Q: What does vdW-DF2 give for rutile hafnium(IV) oxide (remark: doubtful: it includes the strain energy of another functional's geometry)?
A: The formation enthalpy is -3.82 eV atom⁻¹.
As measured, HfO2 (phase not stated) has a formation enthalpy of -1147.7 kJ/mol.

Q: What does MACE-MPA-0+D3(BJ) (machine-learned potential) give for Ga3AlO6 in Cm?
A: The formation enthalpy is -2.36 eV atom⁻¹.

Task: estimate the PBE+D3(BJ) result for Ge$_4$SSe$_7$ in Pm.
Answer: formation enthalpy -0.17 eV atom⁻¹

Q: What does rev-vdW-DF2 give for CuInSiO$_4$ in I2$_1$2$_1$2$_1$ (remark: doubtful: it includes the strain energy of another functional's geometry)?
A: The formation enthalpy is -1.82 eV atom⁻¹.

Task: estimate the PBE result for La$_2$NiZn$_{10}$ in I4/mmm.
Answer: formation enthalpy -0.26 eV atom⁻¹

Q: What does LDA give for Au$_2$Ag$_3$Zn$_3$ in P4mm?
A: The formation enthalpy is -0.14 eV atom⁻¹.

Task: estimate the PET-MAD-S 1.6 (machine-learned potential) result for Al$_2$NP in Pmc2$_1$.
Answer: formation enthalpy -0.96 eV atom⁻¹

Task: estimate the PBEsol result for Ge2Sn2S3Se in Cm.
Answer: formation enthalpy -0.36 eV atom⁻¹

Q: What does PBE give for BaCaTi$_2$O$_6$ in P4/mmm (remark: doubtful: it includes the strain energy of another functional's geometry)?
A: The formation enthalpy is -3.07 eV atom⁻¹.

Task: estimate the r2SCAN result for SnGeSi$_6$ in P-42m.
Answer: formation enthalpy 0.08 eV atom⁻¹

Q: What does r2SCAN+rVV10 give for ZrSi$_6$C$_7$ in R3m?
A: The formation enthalpy is -0.25 eV atom⁻¹.

Task: estimate the PBE result for TiFeCoNi in P4mm.
Answer: formation enthalpy -0.18 eV atom⁻¹

Task: estimate the PBEsol result for Cd$_2$SSe in Cm.
Answer: formation enthalpy -0.58 eV atom⁻¹

Task: estimate the RPBE result for SnGeSiO$_6$ in Cc (remark: doubtful: it includes the strain energy of another functional's geometry).
Answer: formation enthalpy -1.73 eV atom⁻¹

Q: What does PBEsol give for In$_4$PAs$_2$Sb in Cm?
A: The formation enthalpy is -0.14 eV atom⁻¹.

Q: What does PBEsol give for Cs$_2$PbTe$_3$ in Cmcm?
A: The formation enthalpy is -0.66 eV atom⁻¹.